CH3CH2OH* dissociation to CH2CH2OH* + H* on F/Rh(111) with 9.9 F atoms/nm², simulation cell of 1.01 nm² in the surface plane; optB88-vdW//rev-vdW-DF2 (remark: the same calculation in rev-vdW-DF2 missed its lab check on clean surfaces' barriers; any barrier to entering the layer is left out); energy of the transition state relative to the gas-phase reactant -0.81 eV